[DFT-r2SCAN] S2SiZn2 (Cm): D_calc = 3.75 g/cc, energy relative to competing phases = 49 meV atom⁻¹, cohesive energy per atom = 3.44 eV atom⁻¹
[Boltzmann equation in PET-MAD, on a structure that the potential relaxed and DFT didn't] LaMgIO6 (P6322), temperature: 300: directionally averaged lattice contribution to the thermal conductivity at 300 K (MLFF + BTE) = 5.83 W/m·K, lattice thermal conductivity along the most conductive direction at 300 K from the Boltzmann transport equation with a machine-learned potential = 5.92 W/m·K, lattice contribution to the thermal conductivity at 300 K, minimized over direction (Boltzmann equation, ML interatomic potential) = 5.66 W/m·K, lattice thermal conductivity anisotropy ratio κ_max/κ_min at 300 K (BTE, machine-learned potential) = 1.05, Tr(κL)/3 of the isotope-pure crystal at 300 K from the phonon Boltzmann equation with an ML interatomic potential = 5.89 W/m·K, avg. phonon linewidth/frequency (300 K, BTE, ML potential) = 1.29 %
[DFT-r2SCAN] BaGeSn (P21/c): formation energy per atom = -0.62 eV atom⁻¹
[HSE06 with independent particles] Sr3Fe2TeO9 (P-3m1): Abbe number νd calculated with HSE06 bands = 23.9, ε∞ (HSE06-IPA) = 4.00, HSE06 absorption coefficient at 193 nm = 49.68 per μm
[DFT-HSE06] KLa2Ga3GeAs4O2 (P21/m), temperature: 300: lattice thermal conductivity along the most conductive direction at 300 K from the Boltzmann transport equation with HSE06 = 6.87 W/m·K, orientation-averaged phonon thermal conductivity at 300 K excluding phonon-isotope scattering (BTE with the HSE06 hybrid functional) = 5.08 W/m·K, Γ_4ph/Γ_total of heat-carrying modes (300 K, BTE, HSE06) = 7.8 %, κ-weighted median phonon MFP (HSE06, BTE, 300 K) = 28.9 nm, κph(300 K) along a from HSE06 Boltzmann transport calculations = 6.11 W/m·K, HSE06 phonon thermal conductivity in the b direction at 300 K from Boltzmann transport theory = 6.87 W/m·K
[r2SCAN+U] AsCu2O4 (P-1), temperature: 300: 4-phonon to total scattering rate ratio τ_4ph⁻¹/τ_tot⁻¹ for heat-carrying modes (phonon BTE, r2SCAN+U, 300 K) = 30.2 %, MFP above which phonons contribute half of κL at 300 K from the Boltzmann transport equation with r²SCAN+U = 2.1 nm
[DFT-HSE06] B2F2O7P2 (P1): calculated Eg^dir = 9.07 eV
[DFT-r2SCAN] AuCu2Te6Y3 (P31m): atomic volume = 29.1 Å^3/atom
[DFT-r2SCAN] O13V6 (Fmmm): D_calc = 3.97 g/cc, energy relative to competing phases = 11 meV atom⁻¹, cohesive energy per atom = 6.00 eV atom⁻¹, total DOS at the Fermi energy = 0.28 per eV per atom [measured: O13V6 (C2/m): density 3.91 g/cm³]
[DFT-HSE06] CaPb2SnTe4 (R-3m): formation energy per atom = -0.75 eV atom⁻¹
[AMSET without the carriers' screening of phonons (r2SCAN's bands fitted to HSE06's, with spin-orbit coupling)] CdSb2 (I4122), temperature: 600, bands: hse06, carriers: electrons, doping: 19: polar optical phonon scattering rate of electrons in the pure crystal at 600 K = 42.7 per ps, S (AMSET, ne = 10¹⁹ cm⁻³, T = 600 K) = -197 μV K⁻¹
[DFT-r2SCAN] La14Ti12O45 (P1), (110) surface: γ_surf = 1.20 J m⁻²
[r2SCAN+rVV10] Bi6O12Ta (R-3): optical transmission window width above the lowest-energy plasmon = 0.00 eV, bandwidth of hyperbolic dispersion = 0.24 eV, C*ab = 4, L* value = 48, color coordinate a* = -2, b* value = -4
[DFT-r2SCAN] Au2SnSb (P63/mmc): atomic volume = 23.2 Å^3/atom
[DFT-r2SCAN] Be2C3Ti2 (R-3m): formation energy per atom = -0.67 eV atom⁻¹
[r2SCAN+rVV10] Co2SnTeTi2 (P-4m2): atomic volume = 16.6 Å^3/atom
[DFT-r2SCAN] ullmannite-type IrSbSe: formation energy per atom = -0.55 eV atom⁻¹
[DFT-r2SCAN] B16CaDy3Mn4 (Pm): bulk elastic modulus = 189 GPa
[HSEsol] cubic BSb: atomic volume = 17.5 Å^3/atom
[r2SCAN, Reuss's bound at 300 K] AlBe2Hf2Ir5 (P4/mbm): bulk modulus in the Reuss approximation at T = 300 K from the r2SCAN meta-GGA = 236.7 GPa
[r2SCAN+rVV10] Ca2GeSe3 (Cm), (100) facet: γ_surf = 0.56 J m⁻²
[DFT-r2SCAN] Yb2HfO4 (Pbam), (130) surface: γ_surf = 1.23 J m⁻²
[BEEF-vdW] AlO6TaTi (Pc): D_calc = 6.08 g/cc
[r2SCAN+rVV10] Sr2AuSb (Fm-3m): formation energy per atom = -1.05 eV atom⁻¹
[DFT-HSE06] PtSiS (P213): calculated Eg^dir = 2.24 eV, calculated electronic band gap Eg with SOC included = 2.00 eV, D_calc = 8.80 g/cc, energy relative to competing phases = 36 meV atom⁻¹
[Boltzmann equation in r2SCAN] S4SeZn5 (I-4m2): relative coherence contribution to the lattice thermal conductivity at 300 K (BTE, r2SCAN) = 1.08 %, κph anisotropy ratio (max/min, 300 K, r2SCAN-BTE) = 1.33, minimum principal component of κph(300 K) from the BTE at the r²SCAN level = 14.83 W/m·K, mean relative phonon linewidth at 300 K (BTE, r2SCAN) = 1.73 %, Tr(κL)/3 (r2SCAN, T = 300 K) = 18.1 W/m·K
[DFT-r2SCAN] fluorite CdF2: formation energy per atom = -2.50 eV atom⁻¹ [measured: formation enthalpy -700.4 kJ/mol, or -2.42 eV/atom (298 K, fluorine bomb calorimetry)]
[r2SCAN+U] MgNiMnF6 (Pna21): formation energy per atom = -3.03 eV atom⁻¹
[r2SCAN+U] MoO3 (Ima2): calculated band-gap energy = 2.29 eV [measured: MoO3 (Pnma): band gap 2.9 eV (crystalline)]
[r2SCAN+rVV10] BaCu3LaSb4Th (Cc): formation energy per atom = -0.82 eV atom⁻¹
[the Boltzmann equation for a metal (r2SCAN, scaled by Ziman's formula, with PBEsol's spin-orbit correction)] Ca2Lu3N4 (P-3m1): electron-phonon resistivity at 77 K in the Ziman approximation = 0.62 uOhm cm
[DFT-r2SCAN] AlCs2NO3Ti (R3): bulk elastic modulus = 64 GPa